Computed values

- tetragonal CsN3 [No. 140]: r2SCAN mass density 3.33 g/cm³, formation energy with respect to competing phases -20 meV atom⁻¹, E_coh 3.95 eV/atom [experiment: density = 3.5 g/cm³ (approximate)]
- Pd2AgH3 [No. 71]: r2SCAN mass density 9.67 g/cm³, formation energy with respect to competing phases 67 meV atom⁻¹, E_coh 3.03 eV/atom, total DOS at the Fermi energy 0.15 per eV per atom
- Os2VGa [No. 225]: r2SCAN mass density 15.29 g/cm³, formation energy with respect to competing phases -31 meV atom⁻¹, E_coh 6.25 eV/atom, total DOS at the Fermi energy 0.17 per eV per atom
- NaCl-type YbSe: r²SCAN+rVV10 mass density 8.65 g/cm³, formation energy with respect to competing phases -474 meV atom⁻¹, E_coh 4.77 eV/atom, total DOS at the Fermi energy 0.47 per eV per atom
- KNaTeO3 [No. 161]: r²SCAN+rVV10 mass density 3.91 g/cm³, formation energy with respect to competing phases 49 meV atom⁻¹, E_coh 3.81 eV/atom
- CaPd5 [No. 191]: r2SCAN mass density 8.85 g/cm³, formation energy with respect to competing phases 8 meV atom⁻¹, E_coh 4.14 eV/atom, total DOS at the Fermi energy 0.89 per eV per atom
- K4Li3Be3(BF4)F12 [No. 143]: r²SCAN+rVV10 mass density 2.34 g/cm³, formation energy with respect to competing phases 29 meV atom⁻¹, E_coh 4.82 eV/atom
- Sc2PbH2 [No. 139]: r2SCAN mass density 6.91 g/cm³, E_coh 3.77 eV/atom, total DOS at the Fermi energy 0.191 per eV per atom
- Bi2HgO4 [No. 12]: r²SCAN+D4 mass density 9.42 g/cm³, formation energy with respect to competing phases 24 meV atom⁻¹
- Li2CaSi2 [No. 139]: r2SCAN mass density 1.87 g/cm³, formation energy with respect to competing phases 53 meV atom⁻¹, E_coh 3.28 eV/atom, total DOS at the Fermi energy 0.23 per eV per atom
- Ba2GaH6(BH4) [No. 160]: PBE mass density 3.83 g/cm³, formation energy with respect to competing phases 24 meV atom⁻¹, E_coh 2.85 eV/atom
- Na2Au [No. 70]: r2SCAN mass density 5.47 g/cm³, formation energy with respect to competing phases -8 meV atom⁻¹, E_coh 2.14 eV/atom, total DOS at the Fermi energy 0.31 per eV per atom